* amorphous SiO₂ surface with 2.1 trimethylsiloxy and 2.1 OH groups per nm², band of the O-H stretch of hydrogen-bonded OH bonded to Si (one mode per cell), A_cell = 1.5 nm²: r2SCAN+rVV10 (remark: such values missed their lab check in r2SCAN+rVV10; one small patch, and a learned potential made the glass) harmonic frequency ω 3522 cm-1, ν̃_harm with H replaced by ²H 2570 cm-1
* the reaction AlH(N(CH3)2)* → Al(N(CH3)2)* + H* on Al-terminated RuAl(100): rev-vdW-DF2 (remark: this method puts whole depositions too far uphill) energy of reaction with all species adsorbed separately 0.63 eV
* amorphous HfO₂ with 6.7 OH/nm², reaction OH* + HCOOH → O2CH* + H2O, cell footprint 1.19 nm², gas pressure set to 10 Pa: transition-state theory on HSE06-D3(BJ)//r2SCAN+rVV10 (remark: not checked against measurements; an upper limit; one patch of a glass that a learned potential made) activation energy from the local Arrhenius slope for gaseous product desorption at 250 °C 0.94 eV, log10 k_des (k_des in s⁻¹) for the gaseous product at 250 °C 7.9
* indium zinc oxide (amorphous, 2 In per 1 Zn), O atom (bonded to 1 In and 3 Zn; to 1 In and 2 Zn without the defect; 3.68 Å from the defect) at an O vacancy (charge +2; the missing O was bonded to 3 In and 1 Zn; nearest metals In at 2.1 Å, In at 2.2 Å, Zn at 2.3 Å, In at 2.7 Å and Zn at 3.2 Å): HSE06 on r2SCAN geometries (remark: such values missed their lab check; a learned potential made the glass; includes a lasting rearrangement of the glass) ¹⁷O quadrupole coupling constant (C_Q) 3.24 MHz
* the reaction CH3CHC* → CH2CHC* + H* on Si-terminated TiSi(210) (axes b < c < a): r2SCAN+rVV10//rev-vdW-DF2 (remark: the same calculation in rev-vdW-DF2 missed its lab check) reaction barrier measured from the adsorbed reactant 0.48 eV
* adjacent Se vacancies on opposite sides of the layer in free-standing monolayer 1T-SnSe₂: HSE (remark: such sites, shapes and spins missed their lab check) total spin magnetization for charge state +2 0.0 Bohr magnetons, total spin magnetization for charge state +1 1 Bohr magnetons, total spin magnetization for charge state 0 0.0 Bohr magnetons
* amorphous Ga2O3, O atom (bonded to 4 Ga; 2.58 Å from the defect) at interstitial H (charge -1; as H on metal; nearest metals Ga at 1.5 Å, Ga at 1.9 Å, Ga at 2.9 Å, Ga at 3.2 Å and Ga at 3.3 Å): LAK on r2SCAN geometries (remark: such values missed their lab check; a learned potential made the glass; usually not the lowest form at this charge) ¹⁷O quadrupole coupling constant (C_Q) -2.22 MHz
* amorphous MoO3 with 4.1 OH per nm² (a model of molybdenum's native oxide), reaction [C6H6N]* + Hf(NMe2)4 → NMe2* + [C6H6N]Hf(NMe2)3 (Hf(NMe2)4 = tetrakis(dimethylamido)hafnium) at a full inhibitor layer of aniline (bound by aniline + OH* → C6H6N* + H2O; 2.7 per nm²), 1.46 nm² cell: rev-vdW-DF2//r2SCAN+rVV10 (remark: not checked against measurements; a structure isn't fully relaxed; an inhibitor lifts off the surface, over an unknown barrier; from a constrained structure, not a true saddle; its electronic state is in doubt; one patch of a glass that a learned potential made) ΔE_TS (vs. separated reactants) -0.69 eV, E_TS − E_IS, with the adsorbed state as initial state (IS) 0.81 eV
* H-passivated Si(110) with a single H bonded to every outermost Si atom, reaction Si-H* + PH2(tBu) → Si-PH(tBu)* + H2 (PH2(tBu) = (tert-butyl)phosphine), slab cell with a surface area of 1.25 nm²: optB88-vdW//r2SCAN+rVV10 (remark: r2SCAN+rVV10 missed its lab check on barriers) E_TS − E_IS, with the adsorbed state as initial state (IS) 1.99 eV, ΔE_TS (vs. separated reactants) 1.57 eV
* pair of neutral Li and Re atoms in vacuum, lowest state found, head-on (180° c.m. scattering), c.m. energies: scalar-relativistic PBE0 (remark: not checked against measurements) r_min(E = 300 eV) 0.534 Å, r_min(E = 1000 eV) 0.3502 Å, r_min(E = 3000 eV) 0.2198 Å
* Al(Me-amd)(CH3)2 adsorbed on Co(0001), Me-amd: N,N'-dimethylacetamidinate: RPBE//rev-vdW-DF2 (remark: the same calculation in rev-vdW-DF2 missed its lab check) chemisorption or physisorption energy (negative if bound) 0.51 eV, formation energy relative to Al(s), CH₄(g), NH₃(g) and H₂(g) 6.15 eV
* pyrite-type PtP2 (Pa-3): rev-vdW-DF2 (remark: not checked against measurements) ΔH_f (from solid Pt and black phosphorus) -0.72 eV per atom
* reaction H2* + O* → OH* + H* on Mo/Si-terminated tetragonal MoSi2(110): harmonic transition-state theory on rev-vdW-DF2 (remark: this method missed its lab check on barriers) log10 of the forward rate coefficient in s⁻¹ per surface site at 200 °C, for unit coverages of the reactants 1.7, log10 of the forward rate coefficient in s⁻¹ per surface site at 300 °C, for unit coverages of the reactants 3.5, log10 of the forward rate coefficient in s⁻¹ per surface site at 400 °C, for unit coverages of the reactants 4.8, log10(k_rev/s⁻¹) at 300 °C, per site at unit coverages 8.8
* initially bare monoclinic ZrO2(-111), after adsorbing 3.0 HBr per nm², 1.33 nm² cell: HSE06//r2SCAN+rVV10 (remark: a rebuilt layer, which a real surface needn't reach) valence band maximum of the slab relative to vacuum -7.59 eV, LUMO level of the slab relative to vacuum -2.90 eV
* regular Si-Si bond near the interface of SiO2 on Si(001) under 1.5% biaxial tension, Δz = 1.5 Å into Si from interface 1, bonded to 1 O, 3 Si: HSE (remark: one site in one model; shallow levels aren't counted) charge state stable for all Fermi levels in the Si band gap 0.00 e
* rearranged form of bare β-Si3N4(0001), after replacing 2 N by 3 O at 1.3 places per nm², A = 1.50 nm² per surface cell: r2SCAN+rVV10 (remark: a rebuilt layer, which a real surface needn't reach; from a provisional projection) average Si-N back-bond ICOHP before surface modification (bonds that stay intact, surface Si that receives 1 added O) -7.94 eV, mean ICOHP per intact Si–N back bond in the modified surface, surface Si carrying 1 added O -8.07 eV
* hydroxylated rutile SnO2(110), with 4.7 terminal OH and 4.7 bridging OH per nm², after adsorbing 3.1 HF per nm², removal of one surface atom as H2O(g), 1.29 nm² cell: rev-vdW-DF2//r2SCAN+rVV10 (remark: not checked against measurements; an upper bound; sensitive to the slab's thickness) energy cost of removal at the easiest site found, with any ligands abstracted from the surface 0.77 eV
* gas-phase abstraction Ni(tmeda)Cl2 + CH3 → Ni(CH3N(CH2)CH2CH2N(CH3)CH3)Cl2 + CH4, tmeda: tetramethylethylenediamine: PBE0-D3(BJ)//ωB97X-D3(BJ) (remark: the same calculation in ωB97M-V missed its lab check on transition metals' reaction enthalpies; spin-contaminated) Δ_rH(298 K) -94.9 kJ/mol
* zinc-blende GaSb (No. 216), silicon substitutional on gallium, charge state +1, free-carrier scattering neglected, defect concentration 1 × 10²⁰ cm⁻³: r2SCAN + T-matrix and Boltzmann transport (remark: this method missed its lab check on dopants that give free carriers; the defect's scattering is probably a little low) mean phonon-defect scattering rate τ⁻¹ at a frequency of 0.5 THz 0.010 ns⁻¹, mean phonon-defect scattering rate τ⁻¹ at a frequency of 1 THz 0.22 ns⁻¹, mean phonon-defect scattering rate τ⁻¹ at a frequency of 1.5 THz 5.4 ns⁻¹, mean phonon-defect scattering rate τ⁻¹ at a frequency of 2 THz 28 ns⁻¹, mean phonon-defect scattering rate τ⁻¹ at a frequency of 3 THz 0.53 ns⁻¹
* cubic diamond (C), germanium–vacancy pair, at the energy minimum of the migration path: HSE (remark: the same calculation in r2SCAN missed its lab check) lowest principal value of the elastic dipole tensor for q = -2, E_F = E_VBM (positive = expansive) -16.4 eV, elastic dipole P_mid (intermediate eigenvalue, positive for outward expansion of the crystal), charge -2, E_F = VBM 33.4 eV, largest principal value of the elastic dipole tensor in charge state -2 with the Fermi level at the VBM (positive for lattice expansion) 33.4 eV
* bare Ta(110), ordered monolayer of the thiol C4H10S (R-SH → RS* + ½ H2, R = butyl): BEEF-vdW on rev-vdW-DF2 geometries (remark: not checked against measurements; a small difference, which magnifies errors) differential reaction energy per molecule from 3.72 to 4.35 molecules/nm² (negative = favorable) -2.3 eV, differential reaction energy per molecule from 4.35 to 5.21 molecules/nm² (negative = favorable) -1.0 eV
* the gas-phase dissociation SeO(OH)2 → Se(OH)2 + O: CCSD(T)//ωB97X-D3(BJ) (remark: not checked against measurements) BDE(0 K) 4.13 eV
* Ta-O bond breaking by H2O, with assistance from NH₃, in the water-solvated TaO(OH)₂-OTaO(OH)₂ cluster model of Ta₂O₅, hydrolytic pathway, 1 M etchant, 3 added explicit waters: r2SCAN-D4/SMD//B3LYP-D4 (remark: this method missed its lab check; includes the metal's uptake of water; the metal may hold too few waters; forms with a further bridge, which can be much lower, were left out) Gibbs free energy of association of the separated reactants into the reactant complex at 25 °C -94.2 kJ/mol, Gibbs free energy of the product complex relative to the separated reactants at 25 °C -35.5 kJ/mol
* Mo (Im-3m), jump of one solute Cu atom into a neighboring Mo vacancy, 2.73 Å jump with fractional vector 0.5, 0.5, 0.5: r2SCAN + a wind-force scattering model (remark: this method missed its lab check; its sign is often wrong in transition metals) electromigration wind-force coefficient K, Z*_wind × ρ, with j parallel to the jump vector (negative = force in the direction of electron flow) -46 micro-ohm cm